Task: estimate the CCSD(T) with measured sublimation enthalpies result for the reaction Ru(EtCp)(dmpd)(g) + 6 HCHO(g) → Ru(s) + 7 C2H2(g) + 6 CO(g) + 9 H2(g) (dmpd: 2,4-dimethylpentadienyl).
Answer: ΔH_rxn(298 K) 15.30 eV

Task: estimate the CCSD(T) with measured sublimation enthalpies result for the reaction Rh(EtCp)(chd)(g) → Rh(s) + chd(g) + 7/6 C6H6(g) + H2(g) (chd: 1,3-cyclohexadiene).
Answer: ΔH_rxn(298 K) 0.32 eV

Q: What does ωB97M(2) with measured sublimation enthalpies give for the reaction Mo(N(CH3)2)4(g) + 4 (CH3)2NNH2(g) → Mo(s) + 4 CH3NCH2(g) + 8 HCN(g) + 14 H2(g) (remark: the same calculation in ωB97M-V missed its lab check)?
A: The ΔH_rxn(298 K) is 10.41 eV.

Task: estimate the ωB97M-V with measured sublimation enthalpies and rev-vdW-DF2's formation energy of the solid result for the reaction MoH2Cp2(g) + 2 SiH4(g) → MoSi2(s) + 2 CpH(g) + 4 H2(g) (remark: this method missed its lab check).
Answer: ΔH_rxn(298 K) -2.10 eV

Q: What does ωB97M-V with measured sublimation enthalpies give for the reaction Ir(MeCp)(chd)(g) + 12 NH3(g) → Ir(s) + 12 HCN(g) + 39/2 H2(g) (chd: 1,3-cyclohexadiene) (remark: this method missed its lab check)?
A: The ΔH_rxn(298 K) is 21.46 eV.

Q: What does ωB97M-V with measured sublimation enthalpies and rev-vdW-DF2's formation energy of the solid give for the reaction 3/2 [RhCl3]2(g) + 17/6 Si3H8(g) → Rh3Si4(s) + 9/2 SiCl2(g) + 34/3 H2(g) (remark: this method missed its lab check)?
A: The ΔH_rxn(298 K) is -14.79 eV.

Q: What does ωB97M-V with measured sublimation enthalpies and rev-vdW-DF2's formation energy of the solid give for the reaction Ni(CH2CHCH2)Cp(g) + 1/3 Si3H8(g) → NiSi(s) + 8/5 CpH(g) + 23/15 H2(g) (remark: this method missed its lab check)?
A: The ΔH_rxn(298 K) is -2.17 eV.

Q: What does CCSD(T) with measured sublimation enthalpies and rev-vdW-DF2's formation energy of the solid give for the reaction Ni(dmap)2(g) + 2 SiH3N(CH3)2(g) → NiSi2(s) + CH3N(CH3)CH2C(CH3)O(g) + CH3CHCH2(g) + 3 CH3NCH2(g) + 4 H2(g) + H2O(g) (dmap: 1-dimethylamino-2-propoxide)?
A: The ΔH_rxn(298 K) is 2.93 eV.